DFT results

Formula & Case & Theory & Remark & Result \\
\hline
amorphous In-Ga-Zn oxide (In:Ga:Zn = 5:1:6) & nearest metal to an H on metal at an O vacancy holding one H (charge -1; with two electrons trapped on metals) & r2SCAN ΔSCF & not checked against measurements; a learned potential made the glass; most sites may ionize in a larger cell; some sites include a lasting rearrangement of the glass; most sites are probably less stable than at charge +1 & Zn 2p binding energy shift scatter (1σ, 4 sites where the selected atom is Zn) 0.17 eV \\
Cu_Te point defect in suspended monolayer 2H-MoTe2 & - & r2SCAN+rVV10 & a lower bound, as the guest's own compounds aren't counted; not checked against measurements & defect formation energy in the neutral charge state, Mo-rich limit, bulk fcc Cu as the Cu reservoir 2.67 eV; defect formation energy in the neutral charge state, Te-rich limit, bulk fcc Cu as the Cu reservoir 3.00 eV \\
a-InGaZnO4 (low density, 5.24 g/cc) & Ga atom (bonded to 4 O; 3.29 Å from the defect) at an O vacancy (charge 0; the missing O was bonded to 1 In and 2 Zn; nearest metals In at 1.7 Å, Zn at 1.7 Å, Zn at 2.9 Å, Ga at 3.1 Å and Ga at 3.3 Å) & r2SCAN meta-GGA & such values missed their lab check; a learned potential made the glass & ⁷¹Ga quadrupolar coupling constant C_Q -9.6 MHz; asymmetry parameter of the nuclear quadrupole interaction 0.64 \\
atomic O adsorbed on hydroxylated α-Al2O3(1-102), with 4.1 terminal OH and 4.1 bridging OH per nm² & θ = 0.82 nm⁻² & r2SCAN+rVV10 & a bond of the surface opens & d_min(O_ads-Al_surf) 1.90 Å; shortest bond from adsorbed O to substrate O 1.49 Å; minimum H-bond length, surface O-H···O (H···acceptor distance) 1.67 Å \\
gaseous AlMe2Br & name: bromodimethylaluminium & B2GP-PLYP-D3(BJ)//ωB97X-D3(BJ) & not checked against measurements & adiabatic electron affinity (AEA) 0.39 eV; negative-ion vertical detachment energy 1.35 eV \\
dissociation of adsorbed NHN into adsorbed NH and N on W(110) & - & harmonic transition-state theory on rev-vdW-DF2 & this method missed its lab check on barriers & log10 of the forward rate constant in s⁻¹ at 200 °C 11.7; log10 of the forward rate constant in s⁻¹ at 300 °C 12.0; log10 of the forward rate constant in s⁻¹ at 400 °C 12.2; log10 of the reverse rate constant in s⁻¹ at 300 °C, per site at unit coverages -8.7 \\
Mo(110) surface with a 1/2 ML (2×1) oxygen overlayer in threefold sites & surface Mo atom (bonded to O and 10 Mo, and to F of the adsorbate; 1.1 Å below the adsorbate-free surface's top heavy atom; one of 4 alike) beside reacted MoF6 (split into F4Mo (on Mo and O) and 2 × F (on Mo)), θ = 0.89 nm⁻² & PBEsol ΔSCF on r2SCAN+rVV10 geometries & its lab check passed, but had no case like this; other products may be lower & Mo 3d5/2 XPS peak position on a Fermi-referenced binding-energy scale calibrated with one measured line 228.05 eV; XPS chemical shift of Mo 3d5/2 from the substrate component 0.16 eV \\
free pair of neutral argon and bismuth atoms & head-on impact, CM-frame energies, lowest electronic state obtained & scalar-relativistic PBE0 & not checked against measurements & minimum internuclear distance at a collision energy of 300 eV 0.892 Å; minimum internuclear distance at a collision energy of 1000 eV 0.638 Å; minimum internuclear distance at a collision energy of 3000 eV 0.4445 Å \\
gaseous Zr(MeCp)2Me(OMe) & name: methoxo(methyl)bis(methylcyclopentadienyl)zirconium & ωB97M-V//ωB97X-D3(BJ) & not checked against measurements; the ion is at best metastable & adiabatic electron affinity (AEA) -0.04 eV; negative-ion vertical detachment energy 0.32 eV \\
amorphous Ga-Zn oxide (Ga:Zn = 1:5) & O atom (bonded to 3 Zn; 3.19 Å from the defect) at an O vacancy holding one H (charge -1; as H on metal; the missing O was bonded to 4 Zn; nearest metals Zn at 1.7 Å, Zn at 2.1 Å, Zn at 2.2 Å, Zn at 2.7 Å and Ga at 3.1 Å) & r2SCAN meta-GGA & such values missed their lab check; a learned potential made the glass; it may ionize in a larger cell; metals trap two of the electrons, and in HSE06 such forms are almost never as stable as charge +1 & NQCC C_Q for ¹⁷O 4.34 MHz; asymmetry parameter of the nuclear quadrupole interaction 0.35 \\
silicon (Si) & substitutional Ta, charge 0, spin 1/2, about D2d symmetry, nucleus: Si with 4 Si at 2.35 to 2.36 Å, 5.98 Å from the atom with the most spin, mean of 8 alike & r2SCAN on HSE06 geometries & - & Voronoi atomic spin population ρ 0.004 electrons \\
bare (101) surface of anatase TiO2 & ordered monolayer of the thiol C6H6S (R-SH → RS* + H*, R = phenyl, H* on a surface anion) & optB88-vdW on rev-vdW-DF2 geometries & not checked against measurements; a small difference, which magnifies errors; at one density or more, protons moved, so the layer isn't quite the equation's product & differential reaction energy per molecule from 2.58 to 3.45 molecules/nm² (negative = favorable) -0.3 eV \\